First-principles data

We ran r2SCAN on AlBaNaO3 (space group No. 15) and found that its bulk modulus B0 is 98 GPa.
We ran r2SCAN+rVV10 on TaCN3 (space group No. 10) and found that its net magnetic moment μ is 0.00 μB per atom.